| formula | system | theory | remark | lower bound of the atomic layer deposition temperature window, scanned over 50–400 °C [°C] |
|---|---|---|---|---|
| CpRh(COD)/O2/CH3OH thermal ALD process for Rh on Rh(111) | doses: 10 Pa for 2 s then 100 Pa for 10 s then 100 Pa for 10 s, with 5 s purges, cod: 1,5-cyclooctadiene | a mean-field microkinetic model on r2SCAN+rVV10//rev-vdW-DF2 (worse than guessing on published processes) | this model missed its lab check; the model has no sink for the precursor's carbon, so any that stays limits growth; the slab's lower magnetic state isn't used | 225 |
| Ru thermal ALD on Ru(0001) with Ru(TMM)(CO)3 as the precursor and N2O as the co-reactant | doses: 10 Pa for 2 s then 100 Pa for 10 s, with 5 s purges, tmm: trimethylenemethane | a mean-field microkinetic model on r2SCAN+rVV10//rev-vdW-DF2 (worse than guessing on published processes) | this model missed its lab check; the model has no sink for the precursor's carbon, so any that stays limits growth | 325 |
| thermal atomic layer deposition of iridium on Ir(111) with Ir(EtCp)(CO)₂ as precursor, O3 as first co-reactant and H2 as second co-reactant | doses: 10 Pa for 2 s then 100 Pa for 10 s then 100 Pa for 10 s, with 5 s purges | a mean-field microkinetic model on rev-vdW-DF2 (worse than guessing on published processes) | this model missed its lab check; the precursor already loosens a ligand as it lands; the model has no sink for the precursor's carbon, so any that stays limits growth; rests on which adsorbates are assumed to crowd each other; the precursor may go on decomposing, so the real window may end far lower; the film may be impure; by-products leave only because the model's crowding weakens their binding | 275 |